DFT results

- Pt₆FeMg in P4/mmm: r²SCAN magnetic moment per atom 0.59 μ_B/atom
- NiDy₂BaO₅ in Immm: r²SCAN+U (remark: 4f moments left out) magnetic moment per atom 0.00 μ_B/atom